Computed values

Calculations on Sr5CaAg4In2 [C2/m] with PET-OMat-S (machine-learned potential) yield a lowest zone-centre optic mode frequency (negative when imaginary) of 19.76 cm⁻¹.

With PET-MAD-S 1.6+D3(BJ) (machine-learned potential), we obtain for trigonal Se (under +2.25% shear between [0001] and [1-100]) a lowest zone-centre optic mode frequency (negative when imaginary) of 94.17 cm⁻¹.

With r2SCAN, we obtain for LaPtAs [I41md] (-1.5% biaxial strain in the (110) plane) a lowest zone-centre optic mode frequency (negative when imaginary) of 33.14 cm⁻¹.

Calculations on CrFeCoSi [F-43m] with PET-OMat-S (machine-learned potential) yield a lowest zone-centre optic mode frequency (negative when imaginary) of 249.1 cm⁻¹.

With PET-OMat-S (machine-learned potential), we obtain for HfTa2V3C3 [P3m1] a lowest zone-centre optic mode frequency (negative when imaginary) of 44.73 cm⁻¹.

With r2SCAN, we obtain for Rb2MgI4 [I4/mmm] (lattice fixed to that of Cs2MgI4) a lowest zone-centre optic mode frequency (negative when imaginary) of 25.38 cm⁻¹, an average high-frequency dielectric constant of 3.012, a directionally averaged long-wavelength refractive index of 1.736 and a refractive index difference ne − no of -0.037.

With r2SCAN, we obtain for In5As4Sb [I-4] (under +1.2% shear between [001] and [110]) a lowest zone-centre optic mode frequency (negative when imaginary) of 56.66 cm⁻¹.

Calculations on Hf3NbN4 [P-6m2] with MACE-MPA-0 (machine-learned potential) yield a lowest zone-centre optic mode frequency (negative when imaginary) of 89.34 cm⁻¹.

With N12, we obtain for IrPdCuAl [F-43m] a lowest zone-centre optic mode frequency (negative when imaginary) of 146.5 cm⁻¹.

With LDA, we obtain for Br [R-3m] a lowest zone-centre optic mode frequency (negative when imaginary) of -64.53 cm⁻¹.

With r2SCAN, we obtain for Mg8Cu2AlZn [P422] a lowest zone-centre optic mode frequency (negative when imaginary) of 102.5 cm⁻¹.

With PBEsol, we obtain for In4As3Sb [P-4m2] a lowest zone-centre optic mode frequency (negative when imaginary) of 36.95 cm⁻¹, a mean κ_lat (T = 300 K) of 10.92 W m⁻¹ K⁻¹, a 300 K lattice thermal conductivity (LTC) transverse to the c axis of 11.69 W m⁻¹ K⁻¹, a lattice thermal conductivity κL along c at room temperature of 9.382 W m⁻¹ K⁻¹ and an average lattice thermal conductivity of the isotopically pure crystal at room temperature of 10.95 W m⁻¹ K⁻¹.

With r2SCAN, we obtain for NaYSeTe [I212121] (remark: doubtful: it relaxed to a cell whose proportions differ from the given one's by over 8%) a lowest zone-centre optic mode frequency (negative when imaginary) of 57.77 cm⁻¹, an average high-frequency dielectric constant of 5.003 and a directionally averaged long-wavelength refractive index of 2.237.

With HSE06, we obtain for BaSrF2 [R-3m] a lowest zone-centre optic mode frequency (negative when imaginary) of 73.43 cm⁻¹.

Calculations on chalcostibite CuSbS2 ([010] axis strained uniaxially by -0.8%) with PBEsol yield a lowest zone-centre optic mode frequency (negative when imaginary) of 31.22 cm⁻¹.

Calculations on TaMo7 [Cmmm] with EAM (force field) yield a lowest zone-centre optic mode frequency (negative when imaginary) of 129.5 cm⁻¹.

With EAM (force field), we obtain for hexagonal close-packed Pt a lowest zone-centre optic mode frequency (negative when imaginary) of 63.60 cm⁻¹.

With PBEsol, we obtain for Au7Cu [Fm-3m] a lowest zone-centre optic mode frequency (negative when imaginary) of 40.32 cm⁻¹, a λe-ph of 0.201 and an electron mean free path (EMFP) at room temperature of 27.10 nm.

Calculations on SbAl3P4 [P3m1] with SG4 yield a lowest zone-centre optic mode frequency (negative when imaginary) of -42.37 cm⁻¹.

Calculations on 1T-PtS2 [P-3m1] (under +3.38% shear between [1-100] and [0001]) with vdW-DF3-opt2 (remark: doubtful: it relaxed to a cell whose proportions differ from the given one's by over 8%) yield a lowest zone-centre optic mode frequency (negative when imaginary) of 287.5 cm⁻¹.

With rVV10, we obtain for GeClBr [C2/m] (P = 1 GPa) a lowest zone-centre optic mode frequency (negative when imaginary) of 47.22 cm⁻¹.

Calculations on BaAu2O2 [I41/amd] with r2SCAN yield a lowest zone-centre optic mode frequency (negative when imaginary) of 26.16 cm⁻¹.

With PET-OMAD-S (machine-learned potential), we obtain for AgCuZn2 [P4/mmm] a lowest zone-centre optic mode frequency (negative when imaginary) of 105.5 cm⁻¹.

With SevenNet-l3i5 (machine-learned potential), we obtain for Mg3HgS4 [Cmmm] a lowest zone-centre optic mode frequency (negative when imaginary) of 56.66 cm⁻¹.